| crystal | system | functional | remark | forward barrier E_a,fwd, referenced to the adsorbed reactant [eV] |
|---|---|---|---|---|
| acac-release step SiH2OC(CH3)(CHC(CH3)(O))* ⟶ acac* + SiH2* at the Mo(111) surface | acac: acetylacetonate | r2SCAN+rVV10//rev-vdW-DF2 | the same calculation in rev-vdW-DF2 missed its lab check; the barrier may be too low, as DFT didn't follow the whole path | 0.45 |
| the reaction Ta(NH2)F4* → Ta(NH2)F3* + F* on N-terminated ε-TaN(10-11) | - | optB88-vdW//rev-vdW-DF2 | the same calculation in rev-vdW-DF2 missed its lab check | 0.26 |
| Co(CO)3* dissociation into Co(CO)2* and CO* on the Al/Co-terminated CoAl(110) surface | - | RPBE//rev-vdW-DF2 | may include the slab's own magnetism; an earlier saddle may be higher | 0.24 |
| CHCHCHCHC(CH)O(a) → CHCHCHCHC(C)O(a) + H(a) on the Ir(211) facet | - | optB88-vdW//rev-vdW-DF2 | the same calculation in rev-vdW-DF2 missed its lab check | 1.12 |